Computed values

HgLiCsTe2 (No. 119) by r2SCAN -> r2SCAN band gap before spin-orbit correction 1.15 eV
ZnIr2Si (No. 123) by r2SCAN -> mean Bader charge on iridium atoms -1.14 e, mean Bader charge on zinc atoms 0.58 e, mean Bader charge on silicon atoms 1.69 e
Pt6La2SiB (No. 107) by r2SCAN -> EFG Vzz (B) -0.77 ×10²¹ V/m², ηQ(B) 0.00, magnitude of e²qQ/h at the B site 0.760 MHz, highest B NQR frequency 0.380 MHz
ScZr2Ni4Si4 (Immm) by r2SCAN -> absorption cross section per particle volume (C_abs/V) for a small sphere immersed in water, 400 to 700 nm 13 μm²/μm³, absorption cross section per particle volume (C_abs/V) for a small sphere immersed in water, 700 to 1350 nm 4.1 μm²/μm³
Zn2Na2Si2O7 (No. 40) by r2SCAN -> K0 71 GPa
TiVCu (P4/nmm) by r2SCAN -> EFG Vzz (Ti) -0.84 ×10²¹ V/m², ηQ(Ti) 0.30, magnitude of e²qQ/h at the Ti site 5.01 MHz, highest Ti NQR frequency 1.06 MHz, EFG Vzz (V) 1.92 ×10²¹ V/m², ηQ(V) 0.25
Bi2PtPd6 (No. 12) by r2SCAN -> cell volume per atom 17.1 Å³ per atom
Li4AgAl (Immm) by r2SCAN -> plasma energy 5.43 eV, vF,rms 7.98 ×10⁵ m/s, ρ0λ product 14.2 ×10⁻¹⁶ Ω m², lowest plasma frequency ωp 4.02 eV, highest plasma frequency ωp in any direction 6.60 eV, ρλ along the most favorable axis 10.3 ×10⁻¹⁶ Ω m²
PdLaCaSi2 (No. 12) by r2SCAN -> mean Bader charge on calcium atoms 1.37 e, mean Bader charge on lanthanum atoms 1.57 e, mean Bader charge on palladium atoms -1.10 e, mean Bader charge on silicon atoms -0.91 e
SrAgAl2 (Cmcm) by r2SCAN -> mean Bader charge on strontium atoms 1.34 e, mean Bader charge on silver atoms -2.24 e, mean Bader charge on aluminum atoms 0.45 e
Gd2EuO4 (No. 227) by r2SCAN -> nearest-neighbour Gd–O distance 2.33 Å, nearest-neighbour Eu–O distance 2.39 Å
Al4Ir3Rh (No. 139) by r2SCAN -> computed fundamental gap including spin–orbit effects 0.00 eV